First-principles data

| Compound | Space group | Case | experiment | Method | Remark | Electron affinity χ [eV] |
|---|---|---|---|---|---|---|
| SnPtTeSSe2 | - | neutral Se-on-Pt antisite in a sheet, 36-atom cell | - | DFT-HSE06 | doubtful | 4.27 |
| ordered AlP0.5Sb0.5 (11-20) surface | P3m1 | 6.1 Å thick film | - | HSE06@PBE | - | 4.34 |
| ordered Sb2Se1.5Te1.5 | C2/m | two-dimensional crystal, thickness 1 layer | - | SCAN | - | 4.60 |
| rhombohedral Bi2Te3 | R-3m | sheet, 2 layers | Bi2Te3 (R-3m): electron affinity 5.2 eV | rev-vdW-DF2 | - | 4.71 |
| skippenite (Bi2Se2Te) | - | two-dimensional crystal, 2-layer | - | DFT (LDA) | - | 4.98 |
| hexagonal cesium cadmium bromide (10-10) surface | - | 19.8 Å thick film | - | DFT-PBE | - | 2.87 |
| A-type yttrium oxide (11-20) surface | - | 7.3 Å thick film | Y2O3 (Ia-3): electron affinity 1.84 eV | DFT-PBE | - | 1.64 |
| SiC | P-6m2 | sheet, 1 layer | SiC (4H, P63mc): electron affinity 3.7 eV (approximate) | DFT-HSE06 | - | 2.13 |
| 1T-tin diselenide | P-3m1 | two-dimensional crystal, thickness 1 layer | SnSe2 (P-3m1): electron affinity 5.18 eV (n-type) | DFT (LDA) | - | 5.43 |
| CsCl-type thallium iodide (110) surface | Pm-3m | 14.9 Å thick film | TlI (Cmcm): electron affinity 3 eV | DFT-r2SCAN | - | 3.58 |
| HfO2 | P42/nmc | (100) surface, 3.5 Å film | HfO2 (phase not stated): electron affinity 2.7 eV | HSE06@PBE | - | 1.59 |
| B1 silver chloride (001) surface | - | 21.8 Å thick film | AgCl (Fm-3m): electron affinity 3 eV | DFT (LDA) | - | 4.93 |
| silica (SiO2) | Cc | (010) surface, 4.4 Å thick film | SiO2 (amorphous): electron affinity 0.9 eV (298 K) | DFT-PBE | - | 2.87 |
| antifluorite potassium telluride (111) surface | - | 19.0 Å thick film | - | HSE06@PBE | - | 1.28 |
| SnSi2Ge3 (100) surface | I-4m2 | hydrogen-terminated film, 4.1 Å thick | - | DFT-PBEsol | - | 3.29 |
| lithium niobate (LiNbO3) | C2/c | (001) surface, 4.9 Å thick film | LiNbO3 (R3c): electron affinity 1.5 eV | WC | - | 3.34 |